1. YScN2 in P-4m2: PBEsol orientationally averaged refractive index in the long-wavelength limit 2.617
2. InScAl2N4 in R-3m: PBEsol orientationally averaged refractive index in the long-wavelength limit 2.763, refractive index difference n_e − n_o 0.023
3. ScInN2 in P3m1: PBEsol orientationally averaged refractive index in the long-wavelength limit 2.635
4. ScAl2N3 in #119: PBEsol orientationally averaged refractive index in the long-wavelength limit 2.359, refractive index difference n_e − n_o 0.033
5. PbTa2O6 in #162: PBEsol orientationally averaged refractive index in the long-wavelength limit 2.281, refractive index difference n_e − n_o -0.157
6. InGaAlP3 in Imm2: PBEsol orientationally averaged refractive index in the long-wavelength limit 3.170